Calculated properties

A (111) slab of bixbyite lanthanum sesquioxide was studied in r2SCAN, where its surface energy equals 0.75 J/m2.
A (310) slab of CaPr₂Sn₂ (P4/mbm) was studied in r2SCAN, where its surface energy equals 0.97 J/m2.
Within r2SCAN+D4, a (0001) slab of platinum disulphide (R-3m) is found to have a surface energy of 0.15 J/m2.
Within r2SCAN+rVV10, a (101) slab of AgInSnSe₄ (I-4) is found to have a surface energy of 0.51 J/m2.